Simulation summary

twofold-coordinated N with a dangling bond (bonded to two Si) near Si3N4/GaN interfaces on polar GaN faces, 5.4 Å into the amorphous Si3N4 from interface 1, the Ga face, (0001), of GaN against Si3N4 by TASK (remark: one site in one model; shallow levels aren't counted) → energetically favoured charge state with EF at the top of the GaN valence band 1 e, favored charge state under n-type-limit conditions, EF = EC of GaN -1 e